{"formula": "RbLuS2", "sg": "R-3m", "xc": "r²SCAN+rVV10", "magnetic moment [μB/atom]": 0.00}
{"formula": "KRhBi", "sg": "P4/nmm", "xc": "DFT (r2SCAN)", "spin polarization of the current (negative for minority spin) [%]": 0.0, "ω_p,min over all directions [eV]": 1.32, "maximum plasma frequency over all directions [eV]": 2.94, "ρλ product [10⁻¹⁶ Ω m²]": 29.5, "ρλ along the best axis [10⁻¹⁶ Ω m²]": 22.1, "worst-axis ρλ product [10⁻¹⁶ Ω m²]": 89.8}
{"formula": "CaPt2Si2", "sg": "I4/mmm", "xc": "DFT (r2SCAN)", "atomic volume [Å³/atom]": 17.4}
{"formula": "Cu2BeAl", "sg": "Fm-3m", "xc": "r²SCAN, from the optical spectrum", "ħω_p (Drude) [eV]": 8.35}
{"formula": "Bi2Sb4Te3", "sg": "P-3m1", "case": "no spin", "xc": "DFT (r2SCAN)", "atomic volume [Å³/atom]": 34.2}
{"formula": "TeTl", "sg": "Pm3̄m, #221", "xc": "r²SCAN+rVV10", "transparency bandwidth above the lowest plasmon energy [eV]": 0.42, "spectral width of the hyperbolic region [eV]": 0.00, "chroma C*": 55, "lightness L*": 72, "a* value": 43, "CIELAB b*": 35}
{"formula": "GaSnSbO6", "sg": "Cm", "xc": "hybrid DFT (HSE06)", "atomic volume [Å³/atom]": 11.9}
{"formula": "K₂O₆TiW", "sg": "Fm3̄m, #225", "xc": "r²SCAN+rVV10", "formation enthalpy [eV/atom]": -2.69}
{"formula": "La₂O₂Te", "sg": "I4/mmm, #139", "xc": "Slack's formula on r²SCAN's elastic constants", "κ_lat at room temperature from Slack's equation [W/mK]": 6.1}
{"formula": "Cd₂Cl₂S₄W", "sg": "C222, #21", "xc": "r²SCAN+rVV10 with independent particles and HSE06's gap, where absorption reaches 1 per μm", "remark": "by direct transitions alone, 0.56 eV above the indirect gap", "optical absorption edge taken at α = 1 μm⁻¹ [eV]": 2.45}
{"formula": "KO₂Tl", "sg": "R3̄m, #166", "xc": "r²SCAN+rVV10", "maximum Brillouin figure of merit n⁷p²/(ρv) [10⁻⁹ m² s/kg]": 645.1, "orientation-averaged dn/dp [10⁻³ per GPa]": -4.41, "maximum stress-optic constant C [per TPa]": 23, "maximum acousto-optic figure of merit M_2 for longitudinal waves [10⁻¹⁵ s³/kg]": 15.14}
{"formula": "Li4PdH4", "sg": "I4/mmm", "xc": "phonons alone in PBEsol, at 300 K", "electron mean free path at room temperature [nm]": 28.8}
{"formula": "Ca₂F₆Pb", "sg": "Immm, #71", "xc": "hybrid DFT (HSE06)", "computed minimum direct energy gap [eV]": 6.68, "density [g cm⁻³]": 4.96, "energy relative to competing phases [meV atom⁻¹]": 19}
{"formula": "GaGe₂Te", "sg": "P3̄m1, #164", "xc": "r²SCAN+D4", "conduction-band density of states effective mass [mₑ]": 0.57, "smallest splitting between the lowest and next conduction bands near the conduction band minimum [eV]": 0.16, "m*_e along the lightest axis [mₑ]": 0.17, "effective electron mass m_n* in the direction of largest mass [mₑ]": 0.24, "energy of the next band above the CBM at the same k-point, relative to the CBM [eV]": 0.69, "hole density-of-states effective mass [mₑ]": 0.40}
{"formula": "O₄SnTi", "sg": "P2/c, #13", "case": "temperature: 300", "xc": "Boltzmann equation in r²SCAN", "mean phonon thermal conductivity at room temperature calculated with the r2SCAN functional [W/mK]": 11.9}
{"formula": "Mg2CdAs2", "sg": "P3m1", "xc": "DFT (r2SCAN)", "formation enthalpy [eV/atom]": -0.56}
{"formula": "MoO₆RbTa", "sg": "C2, #5", "xc": "DFT (r2SCAN)", "remark": "without LO-TO splitting", "highest-frequency Γ mode without LO–TO splitting [cm^-1]": 961}
{"formula": "CIr₂Mo₂", "sg": "R3̄m, #166", "xc": "DFT (r2SCAN)", "density [g cm⁻³]": 15.08, "energy relative to competing phases [meV atom⁻¹]": 158, "E_coh per atom [eV/atom]": 6.75, "density of states at the Fermi level [per eV per atom]": 0.62}
{"formula": "AlTaO4", "sg": "C2/m", "xc": "r²SCAN, Reuss's bound at 300 K", "r2SCAN Reuss-averaged bulk modulus at room temperature [GPa]": 196.3}
{"formula": "ClF₄K₂La", "sg": "P4/mmm, #123", "xc": "r²SCAN+rVV10", "formation enthalpy [eV/atom]": -3.60}
{"formula": "Ba₂LuS₂Sb", "sg": "I4/mmm, #139", "xc": "r²SCAN+rVV10", "atomic volume [Å³/atom]": 30.6}
{"formula": "Rb3LuF6", "sg": "P21/c", "xc": "DFT (r2SCAN)", "formation enthalpy [eV/atom]": -3.55}
{"formula": "Mn₃Si₂V₂", "sg": "Immm, #71", "xc": "DFT (r2SCAN)", "atomic volume [Å³/atom]": 13.6}
{"formula": "AgS", "sg": "P63/mmc", "xc": "DFT (r2SCAN)", "atomic volume [Å³/atom]": 22.1}